DFT results

| Formula | Symmetry | Theory | Mixing energy relative to MnCo2Ga3 and MnCo2In3 in the P4/mmm structure [meV atom⁻¹] | Poisson's ratio νH in the Hill approximation | vL (polycrystal) [km/s] | Transverse elastic wave velocity in the polycrystal [km/s] | ΘD (elastic) [K] |
|---|---|---|---|---|---|---|---|
| Mn2Co4In5Ga | I4/mmm | PBEsol | 17.04 | 0.299 | 4.695 | 2.514 | 341.3 |